Computed values

RPBE//rev-vdW-DF2 run on CH3CH2O adsorbate on Ru(0001) with a preadsorbed chd density of 1.9 nm⁻², 1.59 nm² cell, chd: 1,3-cyclohexadiene (remark: the same calculation in rev-vdW-DF2 missed its lab check on clean surfaces; the clean surface's cell may differ in width) finished: weakening of adsorption relative to the clean surface (positive if weaker) = 0.27 eV
optB88-vdW//rev-vdW-DF2 run on MoF5 adsorbed on CH3-precovered Mo(110) with 7.1 CH3 per nm², cell cross-section 1.12 nm^2 (remark: the same calculation in rev-vdW-DF2 missed its lab check on clean surfaces; the layer rearranges into a higher form than its reference, and a lower one may exist; an adsorbed state may be short-lived; it may split as it lands) finished: weakening of adsorption relative to the clean surface (positive if weaker) = 1.34 eV